First-principles data

crystal	space group	theory	result
IrPdCaO6	#163	r2SCAN meta-GGA	volume 13 Å³/atom
ZnRh2Ca2	#71	r2SCAN meta-GGA	formation energy -0.5 eV/atom
Cr4CdCuSe8	#216	r2SCAN meta-GGA	bulk modulus 75 GPa
Cu2Gd2O2TeS	#99	r2SCAN meta-GGA	hole mass (in the ab plane) 0.44 m_e; hole mass (along c) 3.4 m_e